First-principles data

crystal, case, method, remark, isotropic ¹⁷⁷Hf hyperfine coupling a [MHz], axial ¹⁷⁷Hf hyperfine coupling b (A∥ = a + 2b) [MHz]
ferroelectric orthorhombic HfO₂, "pair made of Mg incorporated on the Hf sublattice and Mg incorporated on the Hf sublattice, charge -1, spin 1/2, about C1 symmetry, nucleus: Hf with 7 O at 2.04 to 2.30 Å, 2.3 Å from the atom with the most spin", HSE06, this charge is never the stable one; the electron may be partly the host's own; the isotropic part lacks core polarization, -6.54, -0.44